Computed values

At the binary-encounter-Bethe (BEB) theory on Hartree-Fock orbitals with an ωB97M-V threshold level, gaseous GeCl2I2 (name: dichlorodiiodogermane) (remark: this method missed its lab check) shows a maximum total EI cross section of 18.4 Å².
According to binary-encounter-Bethe (BEB) theory on G0W0 levels//ωB97X-D3(BJ), gaseous HfCl4(CO) (name: carbonyltetrachlorohafnium) (remark: not checked against measurements) has a maximum total EI cross section of 20.0 Å² and a position of the maximum in the electron ionisation cross-section of 72 eV.
At the binary-encounter-Bethe (BEB) theory on G0W0 levels//ωB97X-D3(BJ) level, gaseous Mo(CNMe) (name: (methyl isocyanide)molybdenum) (remark: not checked against measurements; a ground state's spin is unsure) shows a maximum total EI cross section of 15.3 Å² and a position of the maximum in the electron ionisation cross-section of 64 eV.
At the binary-encounter-Bethe (BEB) theory on G0W0 levels//ωB97X-D3(BJ) level, gaseous Si(NHMe) (name: (methylamido)silicon) (remark: this method missed its lab check) shows a maximum total EI cross section of 9.69 Å².
According to binary-encounter-Bethe (BEB) theory on G0W0 levels//ωB97X-D3(BJ), gaseous Mg(OH) (name: hydroxomagnesium) (remark: this method missed its lab check) has a maximum total EI cross section of 5.54 Å².
According to binary-encounter-Bethe (BEB) theory on G0W0 levels//ωB97X-D3(BJ), gaseous Zn(OSiMe3)2 (name: bis(trimethylsiloxo)zinc) (remark: this method missed its lab check) has a maximum total EI cross section of 31.2 Å².
At the binary-encounter-Bethe (BEB) theory on G0W0 levels//ωB97X-D3(BJ) level, gaseous MoO(OH) (name: hydroxooxomolybdenum) (remark: not checked against measurements) shows a maximum total EI cross section of 9.04 Å² and a position of the maximum in the electron ionisation cross-section of 82 eV.
According to binary-encounter-Bethe (BEB) theory on G0W0 levels//ωB97X-D3(BJ), gaseous RhCp(cod) (name: (1,5-cyclooctadiene)(cyclopentadienyl)rhodium) (remark: not checked against measurements) has a maximum total EI cross section of 42.5 Å² and a position of the maximum in the electron ionisation cross-section of 70 eV.
At the binary-encounter-Bethe (BEB) theory on Hartree-Fock orbitals with an ωB97M-V threshold level, gaseous Te(CF3)2 (name: bis(trifluoromethyl)tellurium) (remark: this method missed its lab check) shows a maximum total EI cross section of 12.0 Å².
According to binary-encounter-Bethe (BEB) theory on Hartree-Fock orbitals with an ωB97M-V threshold, gaseous Zn(OtBu)2 (name: bis(tert-butoxo)zinc) (remark: this method missed its lab check) has a maximum total EI cross section of 26.2 Å².
At the binary-encounter-Bethe (BEB) theory on Hartree-Fock orbitals with an ωB97M-V threshold level, gaseous TeHCl (name: chlorohydridotellurium) (remark: this method missed its lab check) shows a maximum total EI cross section of 8.67 Å².
According to binary-encounter-Bethe (BEB) theory on G0W0 levels//ωB97X-D3(BJ), gaseous TiCl4(NCMe) (name: (acetonitrile)tetrachlorotitanium) (remark: not checked against measurements) has a maximum total EI cross section of 24.1 Å² and a position of the maximum in the electron ionisation cross-section of 71 eV.
At the binary-encounter-Bethe (BEB) theory on G0W0 levels//ωB97X-D3(BJ) level, gaseous AlMe2Cl (name: chlorodimethylaluminium (DMAC)) (remark: this method missed its lab check) shows a maximum total EI cross section of 13.0 Å².
At the binary-encounter-Bethe (BEB) theory on G0W0 levels//ωB97X-D3(BJ) level, gaseous YCl (name: yttrium monochloride) (remark: not checked against measurements) shows a maximum total EI cross section of 9.98 Å² and a position of the maximum in the electron ionisation cross-section of 51 eV.
According to binary-encounter-Bethe (BEB) theory on G0W0 levels//ωB97X-D3(BJ), gaseous Zn(NEtMe) (name: (ethylmethylamido)zinc) (remark: this method missed its lab check) has a maximum total EI cross section of 14.8 Å².
At the binary-encounter-Bethe (BEB) theory on G0W0 levels//ωB97X-D3(BJ) level, gaseous Se(SiH3) (name: (silyl)selenium) (remark: this method missed its lab check) shows a maximum total EI cross section of 9.21 Å².
According to binary-encounter-Bethe (BEB) theory on G0W0 levels//ωB97X-D3(BJ), gaseous MgH(NiPr2) (name: (diisopropylamido)hydridomagnesium) (remark: this method missed its lab check) has a maximum total EI cross section of 23.8 Å².
At the binary-encounter-Bethe (BEB) theory on G0W0 levels//ωB97X-D3(BJ) level, gaseous FeCl(CO)3 (name: tricarbonylchloroiron) (remark: not checked against measurements; a ground state's spin is unsure) shows a maximum total EI cross section of 16.1 Å² and a position of the maximum in the electron ionisation cross-section of 93 eV.
At the binary-encounter-Bethe (BEB) theory on G0W0 levels//ωB97X-D3(BJ) level, gaseous 2-C4F8 (name: (E)-octafluoro-2-butene) (remark: this method missed its lab check) shows a maximum total EI cross section of 14.9 Å².
At the binary-encounter-Bethe (BEB) theory on G0W0 levels//ωB97X-D3(BJ) level, gaseous CH2(SiMe3)2 (name: bis(trimethylsilyl)methane) (remark: this method missed its lab check) shows a maximum total EI cross section of 29.6 Å².
According to binary-encounter-Bethe (BEB) theory on G0W0 levels//ωB97X-D3(BJ), gaseous Nb(NtBu)(OH)3 (name: (tert-butylimido)trihydroxoniobium) (remark: not checked against measurements) has a maximum total EI cross section of 24.8 Å² and a position of the maximum in the electron ionisation cross-section of 80 eV.
At the binary-encounter-Bethe (BEB) theory on Hartree-Fock orbitals with an ωB97M-V threshold level, gaseous BFCl2 (name: dichlorofluoroborane) (remark: this method missed its lab check) shows a maximum total EI cross section of 8.05 Å².
According to binary-encounter-Bethe (BEB) theory on G0W0 levels//ωB97X-D3(BJ), gaseous Zn(NH2)2 (name: diamidozinc) (remark: this method missed its lab check) has a maximum total EI cross section of 8.55 Å².
At the binary-encounter-Bethe (BEB) theory on G0W0 levels//ωB97X-D3(BJ) level, gaseous PMe2(NEt2) (name: (diethylamino)dimethylphosphine) (remark: this method missed its lab check) shows a maximum total EI cross section of 24.9 Å².
According to binary-encounter-Bethe (BEB) theory on Hartree-Fock orbitals with an ωB97M-V threshold, gaseous TeF2 (name: tellurium difluoride) (remark: this method missed its lab check) has a maximum total EI cross section of 5.95 Å².
According to binary-encounter-Bethe (BEB) theory on G0W0 levels//ωB97X-D3(BJ), gaseous ZrF(OH)2 (name: fluorodihydroxozirconium) (remark: not checked against measurements) has a maximum total EI cross section of 10.2 Å² and a position of the maximum in the electron ionisation cross-section of 88 eV.
According to binary-encounter-Bethe (BEB) theory on G0W0 levels//ωB97X-D3(BJ), gaseous Hf(MeCp)Me(OMe) (name: methoxo(methyl)(methylcyclopentadienyl)hafnium) (remark: not checked against measurements) has a maximum total EI cross section of 29.1 Å² and a position of the maximum in the electron ionisation cross-section of 70 eV.
At the binary-encounter-Bethe (BEB) theory on G0W0 levels//ωB97X-D3(BJ) level, gaseous SeH(SiMe3) (name: hydrido(trimethylsilyl)selenium) (remark: this method missed its lab check) shows a maximum total EI cross section of 18.1 Å².
According to binary-encounter-Bethe (BEB) theory on Hartree-Fock orbitals with an ωB97M-V threshold, gaseous Se(iPr) (name: isopropylselenium) (remark: this method missed its lab check) has a maximum total EI cross section of 12.1 Å².
According to binary-encounter-Bethe (BEB) theory on Hartree-Fock orbitals with an ωB97M-V threshold, gaseous Sb(vinyl)Cl2 (name: dichloro(vinyl)antimony) (remark: this method missed its lab check) has a maximum total EI cross section of 14.9 Å².
According to binary-encounter-Bethe (BEB) theory on G0W0 levels//ωB97X-D3(BJ), gaseous Sn(allyl) (name: (allyl)tin) (remark: this method missed its lab check) has a maximum total EI cross section of 13.4 Å².
At the binary-encounter-Bethe (BEB) theory on G0W0 levels//ωB97X-D3(BJ) level, gaseous W(C2H4)(CO)5 (name: pentacarbonyl(ethylene)tungsten) (remark: not checked against measurements) shows a maximum total EI cross section of 26.9 Å² and a position of the maximum in the electron ionisation cross-section of 82 eV.